Calculated properties

[MN12-L] KBeSb (P-6m2): effective mass of electrons = 0.48 mₑ